Computed values

crystal & space group & case & theory & result \\
\hline
tetragonal Cu₉In₂Ge & I4/mmm & I4/mmm ordering, 67% unlike pairs & DFT (r2SCAN) & mass density 9.062 g/cm³; mean nearest-neighbour distance 2.624 Å; a-axis length 5.337 Å; lattice parameter c 22.49 Å \\
tetragonal RbKCdO₂ & I4mm & biaxial ε_∥ = +3%, (001) plane & DFT (r2SCAN) & average volume per atom 24.0 Å³/atom \\